DFT results

Ba4Sb2O(001) covered by body-centered cubic W(111); r2SCAN+rVV10 with HSE06 band edges (remark: this method failed a lab check: a barrier's change between two metals on one substrate); electron Schottky barrier: -0.0218 eV; hole Schottky barrier: 0.978 eV
TiS3(001) covered by Ag(110); r2SCAN+rVV10 with HSE06 band edges (remark: this method failed a lab check: a barrier's change between two metals on one substrate); electron Schottky barrier: 0.268 eV; hole Schottky barrier: 0.818 eV
Ge(111)–Sr5Si3 interface; r2SCAN with HSE06 band edges; electron Schottky barrier: 0.668 eV; hole Schottky barrier: -0.0157 eV
MoSi2 on Si(111), with segregated Sb; r2SCAN with HSE06 band edges (remark: this method failed a lab check: a barrier's change on adding atoms); electron Schottky barrier: 0.469 eV; hole Schottky barrier: 0.650 eV
Ca2V2O7(001) covered by ZrTe3(001); r2SCAN+rVV10 with HSE06 band edges (remark: this method failed a lab check: a barrier's change between two metals on one substrate); electron Schottky barrier: 1.73 eV; hole Schottky barrier: 2.78 eV
AlN(10-10) covered by Nb4N5(001); r2SCAN+rVV10 with HSE06 band edges (remark: this method failed a lab check: a barrier's change between two metals on one substrate); electron Schottky barrier: 2.58 eV; hole Schottky barrier: 3.06 eV
Cmcm ZrSi2(010) on P63/mmc SrCuAs(10-10); r2SCAN+rVV10 with HSE06 band edges (remark: this method failed a lab check: a barrier's change between two metals on one substrate); electron Schottky barrier: 0.737 eV; hole Schottky barrier: -0.212 eV
Ni(001)/LiGaO2(010) (β-NaFeO2 type) interface; r2SCAN+rVV10 with HSE06 band edges; electron Schottky barrier: 1.61 eV
hexagonal MoTe2(0001) covered by Zr(10-11); r2SCAN+rVV10 with HSE06 band edges (remark: this method failed a lab check: a barrier's change between two metals on one substrate); electron Schottky barrier: 0.492 eV; hole Schottky barrier: 0.716 eV
Cu3PSe4(010) covered by NiAl(110); r2SCAN+rVV10 with HSE06 band edges (remark: this method failed a lab check: a barrier's change between two metals on one substrate); electron Schottky barrier: 0.607 eV; hole Schottky barrier: 0.465 eV
FeF2(001) covered by MoP(10-10); r2SCAN+rVV10 with HSE06 band edges (remark: this method failed a lab check: a barrier's change between two metals on one substrate); electron Schottky barrier: 2.12 eV; hole Schottky barrier: 1.59 eV
Ba2HfS4(001) covered by HoTl(110); r2SCAN+rVV10 with HSE06 band edges (remark: this method failed a lab check: a barrier's change between two metals on one substrate; 4f levels left out); electron Schottky barrier: -0.992 eV; hole Schottky barrier: 2.61 eV
MoSi2 on CdSe(0001); r2SCAN with HSE06 band edges (remark: this method failed a lab check: a barrier's change between two contacts on one III–V crystal; this method failed a lab check: a barrier's change between two nitrides or other such compounds on Si or Ge); electron Schottky barrier: -0.186 eV; hole Schottky barrier: 1.60 eV
BaZnO2(0001) covered by Au(111); r2SCAN+rVV10 with HSE06 band edges (remark: this method failed a lab check: a barrier's change between two metals on one substrate); electron Schottky barrier: 2.40 eV; hole Schottky barrier: 1.58 eV
RuSb2(101) covered by Ni3Se2(10-11); r2SCAN+rVV10 with HSE06 band edges (remark: this method failed a lab check: a barrier's change between two metals on one substrate); electron Schottky barrier: 0.269 eV; hole Schottky barrier: 0.252 eV
R-3m Sb(01-15) on Pnma SrCaSi(001), fit 2; r2SCAN+rVV10 with HSE06 band edges (remark: this method failed a lab check: a barrier's change between two metals on one substrate); electron Schottky barrier: 0.450 eV; hole Schottky barrier: 0.391 eV